Simulation summary

Calculations on Cu dissolved in orthorhombic dinickel silicide (Pnma) (rich limits set by the pure elements or spontaneous vacancies, ignoring other compounds) with PBEsol on r²SCAN geometries (remark: not checked against measurements) yield a Q_int (equilibrium, Ni-rich, from the most stable site) of 4.51 eV and a Q_int (equilibrium, Si-rich, from the most stable site) of 4.33 eV.